Calculated properties

formula & symmetry & system & functional & remark & result \\
\hline
amorphous In-Ga oxide (In:Ga = 2:1) & - & O atom (bonded to 2 In and 2 Ga at 1.88 to 2.46 Å), defect-free, quenched sample 7 & HSE06 on r²SCAN geometries & such values missed their lab check; a learned potential made the glass & ¹⁷O quadrupolar coupling constant C_Q 3.74 MHz \\
P solute at the CSL-matched Rh(111)‖Ti(0001) interface & - & one impurity atom per 1.00 nm², near-coincidence match of 16:13 surface cells, in-plane rotation 13.9°, misfit accommodated by straining the titanium 1.6% and 1.6% & r²SCAN & not checked against measurements; an idealized interface, with no sites tried inside the Ti & minimum segregation energy over all sites, relative to a substitutional site in bulk Rh (negative if bound) -0.95 eV \\
C_i near the SiO₂/Si₃N₄ interface & - & 1.3 Å into the amorphous SiO2 from interface 2, bonded to 1 N + 1 O + 1 Si at charge +2, bonded to 1 O + 2 Si at charge -2 & TASK & one site in one model; shallow levels aren't counted; the defect moves or rebonds away from this site & thermodynamically stable charge state with EF at the valence band maximum of amorphous Si₃N₄ 0.00 e; q(EF = E_CBM), a-Si₃N₄ -2 e \\
splitting of the silicon model compound SiF₃-SiH₂OH at the Si-Si bond by the HF₂⁻ anion in water & - & associative attack at 1 molar etchant, with 3 more water molecules included explicitly & DLPNO-CCSD(T)/CBS//B3LYP-D4 plus ωB97M-V/SMD solvation & this method missed its lab check & Gibbs free energy of the reactant complex relative to the separated reactants at 25 °C 10.1 kJ/mol; activation free energy from the separated reactants to the first transition state (Si–F bond formation) at 25 °C 7.4 kJ/mol; G(first intermediate, adduct) − G(separated reactants) at 25 °C -20.2 kJ/mol; free energy of the Si–F bond-forming/H-transfer transition state TS2 at 25 °C relative to the reactants at infinite separation 9.6 kJ/mol; G_rel of intermediate 2 (adduct, 25 °C, reference: reactants at infinite separation) 1.5 kJ/mol; relative free energy of TS3 with respect to the isolated reactants (Si-Si bond scission, at 25 °C) 31.1 kJ/mol \\
the gas-phase protolysis Si(OCH3)(OH)3 + H2O → Si(OH)4 + CH3OH & - & - & ωB97M-V//ωB97X-D3(BJ) & - & ΔH_rxn at 298 K 3.2 kJ/mol; reaction Gibbs energy ΔrG at 100 °C and 1 bar 2.3 kJ/mol; reaction Gibbs energy ΔrG at 200 °C and 1 bar 1.5 kJ/mol; reaction Gibbs energy ΔrG at 300 °C and 1 bar 0.7 kJ/mol; reaction Gibbs energy ΔrG at 400 °C and 1 bar -0.2 kJ/mol \\
amorphous In-Ga-Zn-O (In:Ga:Zn = 2:1:3) & - & In atom (bonded to 5 O; to 6 O without the defect; 2.54 Å from the defect) at an O vacancy (charge 0; the missing O was bonded to 3 In and 1 Zn; nearest metals In at 1.9 Å, Zn at 2.3 Å, In at 2.4 Å, In at 2.5 Å and Zn at 2.8 Å) & r²SCAN & not checked against measurements; a learned potential made the glass; it may ionize in a larger cell; with the core hole its sign may differ & initial-state indium 1s core-electron binding energy minus its mean value in the film without defects 0.62 eV; initial-state In 1s core-level binding energy shift relative to the same atom in the defect-free structure 0.34 eV \\
β-Si₃N₄ & P6₃/m, No. 176 & Si-site Ir, charge 0, spin 1/2, about Cs symmetry, nucleus: N with 2 Si at 1.71 Å and 1 Ir at 1.86 Å, 1.86 Å from the atom with the most spin & r²SCAN on HSE06 geometries & - & ¹⁴N nuclear quadrupole coupling constant 0.66 MHz; spin density integrated over the atom's Voronoi cell 0.077 electrons \\
atomic O adsorbed on Mo(321) precovered with 3.6 N(CH3)2 per nm² & - & 1.11 nm² cell & rev-vdW-DF2 & - & q_Bader(ads) -1.11 e; adsorption-induced work function change 0.02 eV; upper end of the adsorbate's harmonic vibrational spectrum 490 cm-1 \\
bare Pt(111) & - & ordered monolayer of the amine C4H11N (R-NH2 → RNH2*, R = butyl), 3.75 molecules per nm², 1 per cell & r²SCAN+rVV10 on rev-vdW-DF2 geometries & this kind of calculation missed its lab check; such changes were mostly too negative & work function shift ΔΦ on coating -3.20 eV \\
α-cristobalite SiO2(101) with 4.9 single silanols per nm² & - & band of the O-H stretch of weakly hydrogen-bonded OH bonded to Si (the lower in wavenumber of 2 such; one mode per cell) at the reacting site before the step O-SiMe3* + AlMe2(OiPr) → O-AlMe(OiPr)* + SiMe4 (earlier: SiMe3(NMe2) binds at O-H and loses NMe2 as HNMe2), 1.6 nm² cell & PBEsol & - & mean length of the bonds involved in the stretch 0.985 Å \\
GaAlSb2 & P-4m2 & F on Sb's site, an ordered alloy, in the growth that favours it most, with chemical potentials relative to the elements of -5.2 eV for F and -0.41 eV for Sb & r²SCAN+rVV10 with HSE06 band edges & not checked against measurements & ΔEf(q = +2) with the Fermi energy at the VBM 2.43 eV; ΔEf(q = +1) with the Fermi energy at the VBM 2.76 eV; ΔEf(q = 0) with the Fermi energy at the VBM 2.94 eV; ΔEf(q = -2) with the Fermi energy at the VBM 4.37 eV \\
the reaction Zr(N(CH3)2)4* + H* → Zr(N(CH3)2)3* + HN(CH3)2* on Al-terminated D023-ZrAl3(110) & - & - & harmonic transition-state theory on RPBE//rev-vdW-DF2 & - & log10 of the forward reaction rate per site in s⁻¹ at unit coverages and 200 °C 0.0; log10 of the forward reaction rate per site in s⁻¹ at unit coverages and 300 °C 2.4; log10 of the forward reaction rate per site in s⁻¹ at unit coverages and 400 °C 4.0; log10 of the site-normalized backward rate constant in s⁻¹ at unit coverages, 300 °C -5.2 \\
glassy Ga₂O₃ & - & reaction Ga-O + H2 → Ga-H + H-O of one molecule with one Ga-O bond, a single typical 1.87 Å bond between the attacked Ga (bound to 4 O) and the leaving O (bound to 3 Ga, angles to the bond 111° and 121°) & r²SCAN+rVV10 & this method missed its lab check on reaction energies; a learned potential made the glass; other bonds change too; the search is unsure in glasses with a metal; reducing the cations instead may be far more favourable & ΔrE relative to the infinitely separated molecule and glass, negative if exoergic 1.18 eV \\
cubic BAs & F-43m, No. 216 & stretched along [100] with all other stress components relaxed to a constant 4 GPa hydrostatic pressure, stress and strain in excess of their hydrostatic values & r²SCAN & - & B-As bond length (most elongated bond of this type) under a tensile strain of 12.5% 2.122 Å; B-As bond length (most elongated bond of this type) under a tensile strain of 15% 2.139 Å; B-As bond length (most elongated bond of this type) under a tensile strain of 17.5% 2.157 Å; B-As bond length (most elongated bond of this type) under a tensile strain of 20% 2.176 Å; B-As bond length (most elongated bond of this type) under a tensile strain of 22.5% 2.196 Å; B-As bond length (most elongated bond of this type) under a tensile strain of 25% 2.216 Å \\
gaseous CF3 & - & name: trifluoromethyl radical & G0W0@ωB97X-D3(BJ)//ωB97X-D3(BJ) & not checked against measurements & vertical ionization energy from occupied level 7 (counted from the HOMO, degenerate levels as one) 21.2 eV; vertical ionization energy from occupied level 8 (counted from the HOMO, degenerate levels as one) 23.8 eV; vertical ionization energy from occupied level 9 (counted from the HOMO, degenerate levels as one) 24.4 eV; vertical ionization energy from occupied level 10 (counted from the HOMO, degenerate levels as one) 39.4 eV \\
glassy HfAl₂O₅ & - & one Kr atom & rev-vdW-DF2 on r²SCAN+rVV10 geometries & not checked against measurements; a learned potential made the glass; in some cells one of the path's saddles is unconfirmed, so the barrier may be too low, or a lower path may be missing & activation energy for permeation, from the gas phase to the top of the easiest path through the glass (median of 5 cells) 6.51 eV \\
InAlP₂:C (P-4m2, 12.5% of Al sites, [C] = 1.4×10²¹ cm⁻³) & - & long-range-ordered alloy, q = 0 dopant with periodic images, r2SCAN lattice of the undoped host, site point group m, no SOC & TASK on r²SCAN geometries & not checked against measurements; another form is close in energy, and other methods may prefer it & doping-induced shift of the lowest sublevel of the split conduction band edge (majority spin) 0.125 eV; majority-spin spectral weight of the lowest CBM sublevel 58 %; energy shift upon doping of the second-lowest majority-spin level of the split conduction band minimum 0.307 eV; SW of the second-lowest conduction-band-edge sublevel, majority spin 19 %; doping-induced shift of the third-lowest level into which the conduction band edge splits, majority spin 0.735 eV; SW of the third-lowest conduction-band-edge sublevel, majority spin 7 % \\
NiCl2(10-14) & - & ligand transfer Cl* + Zn(CH3)2 → CH3* + ZnCl(CH3), which hands CH3 to a top Ni atom (originally bonded to 5 Cl), 1.44 nm² cell & HSE06-D3(BJ)//r²SCAN+rVV10 & not checked against measurements; its electronic state is in doubt; the product has a lower form & reaction energy at infinite separation of both reactants and products 1.41 eV \\
amorphous In-Ga-Zn-O (In:Ga:Zn = 1:3:6) & - & O atom (bonded to 3 Ga at 1.84 to 1.93 Å), melt-quench model no. 6, without defects & r²SCAN & such values missed their lab check; a learned potential made the glass & ¹⁷O quadrupolar coupling constant C_Q 4.91 MHz; ηQ 0.07 \\
reaction Al(C2H5)3* → Al(C2H5)2* + C2H5* on Al-terminated θ-CuAl2(001) precovered with 1.1 iPr-amd per nm² & - & 1.83 nm² cell, iPr-amd: N,N'-diisopropylacetamidinate & rev-vdW-DF2 & this method missed its lab check on clean surfaces' barriers; no saddle was found on the path & energy of the highest point on the proposed path relative to the gas-phase reactant -1.06 eV \\
Ge–O bond cleavage by aqueous F⁻ in Ge(OH)₃-OSiH₃ (a cluster model of SiGe oxide) & - & with 1 more explicit water and 1 M etchant, adduct-forming associative path & PBE0-D3(BJ)/SMD//B3LYP-D4 & this method missed its lab check; the change with temperature is unreliable; with so few waters the barrier may be far off & log10 k (Eyring, per bond, k in s⁻¹, 80 °C, 1 M etchant) 5.2 \\
slab model of the monoclinic ZrO₂ (-111) surface (P21/c, free-standing, 6 cation layers) & - & Zr-site Y doping in the second metal layer, 2 Y and 1 vacant O site per 44 Å² of film, uncapped & one-shot HSE06 on r²SCAN+rVV10 orbitals and geometries & the same calculation in r2SCAN+rVV10 missed its lab check; includes a move of the O vacancy to the surface & Y segregation energy relative to the slab centre (negative if favourable) -0.505 eV per Y \\
amorphous In-Ga-Zn-O (In:Ga:Zn = 1:4:1) & - & O atom (bonded to 2 Ga and 1 Zn; 2.67 Å from the defect) at interstitial H (charge -1; as H on metal; nearest metals Ga at 1.6 Å, Ga at 2.1 Å, In at 3.1 Å, Ga at 3.3 Å and Ga at 3.4 Å) & r²SCAN & not checked against measurements; a learned potential made the glass; usually not the lowest form at this charge; includes a lasting rearrangement of the glass; without the cell's charged background, about 0.2 eV higher per unit of positive charge; with the core hole its sign may differ & initial-state oxygen 1s core-electron binding energy minus its mean value in the film without defects 0.36 eV; initial-state O 1s core-level binding energy shift relative to the same atom in the defect-free structure -0.06 eV \\
clean, adatom-reconstructed silicon(111)-2×2 surface & - & band of the Si-C stretch of CH3 bonded to Si (mixed with the wag of SiH2 bonded to C and Si; one mode per cell) at the reacting site after the step SiH3CH3(g) → SiH2CH3* + H* (at an adatom and the nearest rest atom (bare Si and bare Si)), 1.5 nm² supercell & PBEsol & not checked against measurements; the product may have lower forms & integrated IR absorption intensity per cell, polarised along the surface normal 7.1 km/mol \\
the aqueous oxidation of the In-N bond of InCl2(H2O)-NH2 (a cluster model of InN) by H2O2 & - & 3 further explicit waters, etchant at 1 mol/L, multistep oxidation & r²SCAN-D4/SMD//B3LYP-D4 & this method missed its lab check; includes the metal's uptake of water; the metal may hold too few waters & Gibbs free energy of the reactant complex relative to the separated reactants at 25 °C -18.4 kJ/mol; ΔG‡(TS1) vs. separated reactants (In–O formation + H transfer, 25 °C) 15.5 kJ/mol \\
monoclinic ZrO₂ & P2₁/c, No. 14 & Zr-site Co, charge +2, spin 5/2, about C1 symmetry, nucleus: Zr with 7 O at 2.02 to 2.28 Å, 3.93 Å from the atom with the most spin & PBEsol on HSE06 geometries & hardly checked against measurements for such a metal; a lower, rearranged state exists; the ground state is unsure; another electronic state than HSE06's; the isotropic part is numerically unsure by about 3 MHz; the isotropic part lacks core polarization & isotropic hyperfine parameter a for zirconium-91 2.11 MHz \\
hexagonal Ta₂AlC & P6₃/mmc, No. 194 & Pdᵢ migration & r²SCAN & - & Pd magnetic moment at the saddle point 0 μ_B; defect relaxation volume in the saddle-point configuration 13.6 Å³; d_min(Pd-Al) at the TS 2.26 Å; d_min(Pd-Ta) at the TS 2.58 Å \\
H-covered Ge(001)-2×1 & - & reaction Si3H8(g) + H* → Si2H5* + SiH4(g) (exchange with a surface group; the molecule's Si atom gives one of its own H atoms to the leaving group, and takes the surface's) at a surface Sn atom next to Ge, 2.56 nm² cell & ωB97M-V//r²SCAN+rVV10 with a CCSD(T) cluster correction & not checked against measurements; a lower path may exist & ΔE‡ (from the adsorbed state) 1.86 eV; ETS relative to separated reactants 1.25 eV; ΔE‡_rev (adsorbed products) 2.14 eV; ΔE‡_overall, largest rise from any state to a subsequent one, desorption step included 1.86 eV \\
activated complex of the bimolecular gas-phase abstraction in which Ga(C₂H₅)₃ and CH₃ react to form Ga(C₂H₄)(C₂H₅)₂ and CH₄ & - & on the S = 1/2 spin surface & ωB97X-D3(BJ) & - & r(C–H) for the bond being broken 1.30 Å; Mayer bond order of the breaking C–H bond 0.58; interatomic distance R(C-H) of the incipient bond 1.41 Å; Mayer bond index for the forming C-H bond 0.46 \\
Ir(111) surface carrying 23.6 adsorbed oxygen atoms per nm², with no termination before adsorption & - & surface unit cell of 0.76 nm² & r²SCAN+rVV10 & a rebuilt layer, which a real surface needn't reach; r2SCAN+rVV10's magnetism here may be an artefact; this method missed its lab check on level shifts & work function Φ 5.86 eV; work-function difference, modified minus unmodified surface 0.21 eV \\
amorphous In-Ga-Zn-O (In:Ga:Zn = 4:1:1) & - & O atom (neighbours In at 2.09 Å (which has 6 O), In at 2.10 Å (5 O), In at 2.11 Å (6 O)), defect-free quenched configuration #5, spectral broadening 1 eV, measured ZnO peak used as the energy calibration standard & r²SCAN with a full core hole & not checked against measurements; a learned potential made the glass & peak absorption cross section at the oxygen K edge (1st peak out of 2) 1.13 Mb; O K-edge absorption cross section at the 2nd of 2 peaks 0.77 Mb \\
bare GaP(110) & - & etch step *PH2 + *PH → *P + PH3(g) (PH3 forming from PH2 and a neighbouring PH; once the site has reacted with 3 HF), 1.25 nm² cell & r²SCAN+rVV10 & the initial surface may have a lower form & ZPVE correction to the barrier height -0.10 eV \\